r2SCAN meta-GGA gives AlInS5SeZn3 (No. 146) an E_f of -1.0 eV atom⁻¹.
r2SCAN meta-GGA gives CuGa3Sb2Se2 (P-4m2) (on the lattice of CuGa3As2Se2) a lowest optical phonon frequency at Γ (imaginary shown as negative) of 30.49 cm⁻¹.
r2SCAN meta-GGA predicts that CdMgO7Zn5 (No. 8) has an average distance between Zn and its 4 nearest neighbours of 1.977 Å and an average distance between Cd and its 4 nearest neighbours of 2.182 Å.
SOGGA gives BaCu2Mg (No. 166) (on the lattice of BaMgAu2) a DOS within ~0.2 eV of EF of 0.551 states/eV per atom and an average band velocity magnitude at EF of 5.322 10⁵ m/s.
DFT-LDA predicts that AuSr2 (No. 58) (+2.4% biaxial strain in the (010) plane, other dimensions held) has a DOS within ~0.2 eV of EF of 0.588 states/eV per atom.
r2SCAN meta-GGA predicts that AgRh2Ru (No. 156) has a lowest optical phonon frequency at Γ (imaginary shown as negative) of 62.90 cm⁻¹.
PET-OMAD-S (machine-learned potential) gives Pb3STe3Zn (No. 160) an E_f of -0.2 eV atom⁻¹.
MS2 gives MoTi (No. 35) a DOS within ~0.2 eV of EF of 1.291 states/eV per atom.
DFT (PBEsol) predicts that Sc2NbGaC (P4/mmm) has a DOS within ~0.2 eV of EF of 0.585 states/eV per atom, an arithmetic mean of the Voigt and Reuss shear moduli of 91.99 GPa, an isotropic Young's modulus in the Voigt–Reuss–Hill (VRH) scheme of 224.7 GPa, a C11 of 268.1 GPa, a C12 of 39.01 GPa and a C13 of 64.21 GPa.
PET-OMAD-S (machine-learned potential) predicts that silver tetracyanoborate (No. 215) has a mean atomic volume of 18 Å³ per atom.
MACE-MPA-0 (machine-learned potential) gives As2Bi4OSe3 (No. 8) a lowest optical phonon frequency at Γ (imaginary shown as negative) of 23.37 cm⁻¹.
DFT (PBEsol) predicts that AuKNaP (No. 40) has a mean atomic volume of 25 Å³ per atom.
WC predicts that Y3Ru2In (P4/mmm) has a DOS within ~0.2 eV of EF of 0.537 states/eV per atom.
DFT (PBEsol) predicts that ordered AlP0.5As0.25Sb0.25 (No. 160) has a lowest optical phonon frequency at Γ (imaginary shown as negative) of 48.44 cm⁻¹, a Tr(κL)/3 at 300 K of 22.17 W/m-K, a phonon thermal conductivity perpendicular to the c-axis at 300 K of 28.14 W/m-K and a directionally averaged lattice thermal conductivity at 300 K without isotope scattering of 22.32 W/m-K.
DFT (PBEsol) predicts that AlCu4Y (No. 216) (on the lattice of ScCu4Al) (remark: doubtful) has an e-ph coupling constant of 0.092 and an electronic mean free path ℓ at 300 K of 23.08 nm.
BLYP predicts that NbNi2Si2 (No. 139) has a DOS within ~0.2 eV of EF of 0.644 states/eV per atom.